Computed values

a-InGaZnO4 at a low density of 4.75 g/cm³, Zn atom (bonded to 3 O; 3.64 Å from the defect) at an O vacancy (charge 0; the missing O was bonded to 1 In and 1 Ga; nearest metals In at 1.6 Å, Ga at 1.6 Å, In at 3.2 Å, Zn at 3.6 Å and Ga at 3.8 Å) by HSE06 on r2SCAN geometries (remark: such values missed their lab check; a learned potential made the glass) → ⁶⁷Zn quadrupole coupling C_Q (eQV_zz/h) 52.1 MHz